Q: What does DFT-r2SCAN give for tetragonal Ir4Ru (I4/m, no. 87)?
A: The volume per atom is 14.1 Å³ per atom.